{"compound": "titanium nitride (TiN)", "space_group": "Fm3̄m, No. 225", "system": "close-packed ledge of type B (triangular microfacet) on the (111) surface, Ti-terminated,, single-height unreconstructed steps separated by 6.0 Å terraces on (331), edge termination ranked second in stability by PBEsol at the centre of the chemical potential window, lowest coordination number 2 on Ti, 0.33 N atoms missing per period with respect to bulk and terraces", "method": "r2SCAN+rVV10 on rescaled PBEsol geometries", "remark": "run without spin, though a magnetic state lies lower; such dipoles came out smaller than the few measured ones", "step dipole per period along the edge (positive values lower the work function) [D]": 0.531}